## orthorhombic Mo2NiPt [Pmm2, orthorhombic], at p = 4 GPa
DFT (PBEsol) results
atomic volume: 14 Å³/atom

## YNbNi2Sn2 [R3m]
r2SCAN meta-GGA results
atomic volume: 19 Å³/atom

## tetragonal Zr8C4S [P-4m2, tetragonal]
SevenNet-l3i5 (machine-learned potential) results
lowest zone-center optical phonon frequency (negative if imaginary): 91.18 cm-1

## InGa3Tl4Se8 [P3m1], +1% biaxial strain in the (0001) plane
optPBE-vdW results
atomic volume: 31 Å³/atom

## triclinic C12H36Cl12O6S6Tc3 [P-1, triclinic]
BEEF-vdW results
largest on-site spin moment: 2.377 μB

## trigonal Lu3As2Se [P-3m1, trigonal], cell parameters taken from Sc3As2Se
HSE06 hybrid DFT results
calculated band gap: 0.0 eV

## BiPO4 [I41/amd]
HSE06 hybrid DFT results
E_form: -2.0 eV atom⁻¹
measured: BiPO4 (monoclinic, P21/c): formation enthalpy -1173 kJ/mol

## tetragonal ZnNiN [P4/mmm, tetragonal]
vdW-DF3-opt1 results
average Fermi velocity: 2.915 10⁵ m/s
G_Hill: 42.57 GPa
E_VRH: 117.6 GPa
elastic constant C11: 192.4 GPa
elastic constant C12: 109.8 GPa
elastic constant C13: 116.0 GPa

## tetragonal ScAg2O4 [I41/a, tetragonal], uniaxially strained by +1.5% along [001]
LAK results
calculated band gap: 0.0 eV

## cubic Nb6MnIn [Pm-3, cubic]
r2SCAN meta-GGA results
N(E) within ~0.2 eV of E_F: 0.623 states/eV per atom
G_Hill: 73.40 GPa
E_VRH: 194.2 GPa
elastic constant C11: 347.2 GPa
elastic constant C12: 100.7 GPa
elastic constant C44: 51.15 GPa

## LiScBi2O6 [R3]
HSE06 hybrid DFT results
calculated direct band gap: 2.377 eV

## alpha-AgGaO2 [R-3m]
r2SCAN meta-GGA results
elastic constant C33: 450.9 GPa
elastic constant C44: 14.07 GPa
Voigt-Reuss-Hill Poisson ratio ν_VRH: 0.360

## trigonal W2TiMoTe8 [P3m1, trigonal]
r2SCAN+rVV10 results
N(E) within ~0.4 eV of E_F: 0.230 states/eV per atom

## orthorhombic CuCoPtPd [Pmmm, orthorhombic]
DFT (PBEsol) results
net spin moment: 0.7 μB per atom

## tetragonal MnOsSe2 [P-4m2, tetragonal]
DFT-LDA results
E_form: 0.0 eV atom⁻¹

## rhombohedral LaPt5 [R3m, rhombohedral]
PBEsol+SOC results
N(E) within ~0.4 eV of E_F: 0.924 states/eV per atom